Calculated properties

Calculations on WMo2S2Se4 in Cm with optB88-vdW (remark: doubtful) yield an electron effective mass of 0.72 m_e. Calculations on Ba2LaAsO6 in Fm-3m with r²SCAN yield an electron effective mass of 0.56 m_e. Calculations on K2LiScI5Br in Cm with PBEsol (remark: doubtful) yield an electron effective mass of 1.67 m_e. With LAK, we obtain for Sc4SSeTe4 in Pm (remark: doubtful) an electron effective mass of 0.60 m_e. Calculations on Y3ScS6 in Cm with rVV10 (remark: doubtful) yield an electron effective mass of 0.61 m_e. With GAM, we obtain for Rb2AuF in R-3m an electron effective mass of 0.44 m_e. With r2SCAN+D3(BJ), we obtain for CdIn2TeSSe2 in P1 an electron effective mass of 0.15 m_e. With AM05, we obtain for Sr2HFCl2 in P-4m2 an electron effective mass of 0.52 m_e.